Calculated properties

| Crystal | Space group | Case | Theory | Result |
|---|---|---|---|---|
| ordered Cs0.5Rb0.5 | P4/mmm | +3% biaxial strain in the (100) plane | DFT-r2SCAN | density of states within about 0.2 eV of the Fermi level 0.896 states/eV per atom; mean Fermi velocity 5.143 10⁵ m/s |
| GaAuNI | R3m | - | rev-vdW-DF2 | density of states within about 0.2 eV of the Fermi level 0.338 states/eV per atom; mean Fermi velocity 6.074 10⁵ m/s |
| SnInAu2Sb2 | R3m | +0.75% uniaxial strain along [0001] | DFT-PBE | density of states within about 0.2 eV of the Fermi level 0.448 states/eV per atom; energy relative to the unstrained cell 0.116 meV/atom; uniaxial stress, positive in tension 0.063 GPa |
| TaHgO3 | Pm-3m | - | SCAN | density of states within about 0.2 eV of the Fermi level 0.300 states/eV per atom |
| TaTiRu2Co2 | Imm2 | -3% biaxial strain in the (010) plane | DFT-PBEsol | density of states within about 0.2 eV of the Fermi level 1.186 states/eV per atom; energy relative to the unstrained cell 34.65 meV/atom; mean in-plane stress, positive in tension -13.85 GPa |
| Nb2CSi | R-3m | - | DFT-PBEsol | density of states within about 0.2 eV of the Fermi level 0.681 states/eV per atom; mean Fermi velocity 4.832 10⁵ m/s |
| SnVS3Se | P3m1 | -1.2% uniaxial strain along [1-100] | PBE+D3(BJ) | density of states within about 0.2 eV of the Fermi level 0.380 states/eV per atom; spin polarisation near the Fermi level 74.19 %; largest spin moment on one atom 1.179 μB; energy relative to the unstrained cell 0.815 meV/atom; uniaxial stress, positive in tension -1.103 GPa |
| L12 Zn3Nb | - | - | DFT-PBEsol | density of states within about 0.2 eV of the Fermi level 0.340 states/eV per atom; mean Fermi velocity 5.554 10⁵ m/s; shear modulus (Hill average) 80.89 GPa; Young's modulus (Hill average) 203.3 GPa; elastic constant C11 217.2 GPa; elastic constant C12 100.2 GPa |